[HSE06] monoclinic ZrO2 [No. 14], defect pair of F replacing O and F in an interstitial position, charge -1, spin 1/2, on the O site with 3 Zr at a mean 2.09 Å, about C1 symmetry, nucleus: F with 3 Zr at 2.19 to 2.34 Å, 1 F at 2.27 Å and 1 O at 2.39 Å, part of the defect, 2.31 Å from the atom with the most spin (remark: in a test radical the isotropic part was over 25% off the all-electron value): ¹⁹F principal hyperfine coupling constant (smallest in magnitude) = 1.10 MHz, middle-magnitude ¹⁹F HFC tensor principal component = 1.41 MHz, largest-magnitude ¹⁹F HFC tensor principal component = 33.8 MHz, core contribution to the ¹⁹F Fermi-contact hyperfine coupling = -4.89 MHz